{"compound": "AlB2-type TaB2", "system": "vanadium replacing tantalum, 1/8 substitution", "method": "HSE06", "average DOS within approximately ±0.4 eV of the Fermi level [states/eV per atom]": 0.272}